Mg4TeS3 [P-43m] by vdW-DF2 => volume per atom 26.9 Å³ per atom